{"formula": "orthorhombic Zr5CTe3", "sg": "Pnma", "xc": "GGA-PBEsol", "shear modulus [GPa]": 36, "Young's modulus [GPa]": 96}